Calculated properties

Mg4ZnO5 in R-3m, -0.5% uniaxial strain along [0001]
functional: vdW-DF
calculated electronic band gap: 3.83 eV

thallium hexachlorostannate in Fm-3m
functional: r²SCAN
average electron effective mass: 0.48 m0

cesium tin iodide in P4/mbm
functional: r²SCAN
calculated electronic band gap: 0.63 eV

lithiophilite (lithium manganese phosphate)
functional: PBEsol+U
remark: not the ground state
total magnetic moment per atom: 0.71 μ_B/atom

ScCu2InO4 in C2/m, [001] axis strained uniaxially by -0.75%
functional: GGA-PBEsol
average electron effective mass: 0.50 m0

CSiO4 in I41md, +2.4% uniaxial strain along [110]
functional: PBEsol+D3
average electron effective mass: 0.51 m0

TaReS4 in P-6m2
functional: DFT-LDA
remark: doubtful: it includes the strain energy of another functional's geometry
ΔE_f: -0.87 eV/atom

NbMoAs4 in Cm
functional: GGA-PBEsol
calculated electronic band gap: 0.00 eV